First-principles data

Mn-doped 3C-SiC (F-43m) with 3.12% of the C sites substituted (1.5×10²¹ cm⁻³), periodic array of neutral dopants, at the undoped r2SCAN lattice, site symmetry m, no spin-orbit coupling | TASK on r2SCAN geometries (remark: not checked against measurements; another form is close in energy, and other methods may prefer it) | shift on doping of the fourth-lowest level into which the valence band edge splits (minority spin) 0.539 eV | spectral weight of the fourth-lowest level into which the valence band edge splits (minority spin) 13 %